Calculated properties

Calculations on SiO on Ir(111) with rev-vdW-DF2 yield a zero-point energy change on adsorption of 0.05 eV, a net Bader charge on the adsorbate of 0.68 e, a work function change on adsorption (one adsorbate per 1.03 nm²) of 0.99 eV and a highest harmonic wavenumber of the adsorbate of 1143 cm-1.